Calculated properties

- Mn5Pt4Au (P4/mmm), spins ferromagnetic: DFT-PBEsol net magnetic moment μ 2.13 μ_B/atom
- Ti2VSSe5 (P3m1, No. 156): DFT (LDA) net magnetic moment μ 0.11 μ_B/atom
- Tl2MnF6 (P-3m1, No. 164): AM05 net magnetic moment μ 0.33 μ_B/atom
- CrAuSe4 (P2/m, No. 10), spins up-up-down: DFT-HSE06 net magnetic moment μ 0.17 μ_B/atom
- EuCu2Si2 (I4/mmm, No. 139), at 16 GPa: DFT-r2SCAN net magnetic moment μ 1.33 μ_B/atom
- Ba2EuSb2 (P-3m1, No. 164): HSE12 net magnetic moment μ 1.40 μ_B/atom
- MnCo2In3 (P4/mmm, No. 123): DFT-PBEsol net magnetic moment μ 0.41 μ_B/atom
- VI5 (P-1, No. 2), at 6 GPa: r2SCAN+D3(BJ) net magnetic moment μ 0.09 μ_B/atom
- Cr2CdC (Cm, No. 8), spins up-up-down: DFT-PBEsol (remark: doubtful) net magnetic moment μ 0.05 μ_B/atom
- TiCr2AlC2 (P63/mmc, No. 194), at 5 GPa: DFT-HSE06 net magnetic moment μ 0.72 μ_B/atom
- TaWCo3Cu (R3m, No. 160): DFT-HSE06 net magnetic moment μ 1.29 μ_B/atom
- β-USi2: DFT-PBEsol net magnetic moment μ 0.51 μ_B/atom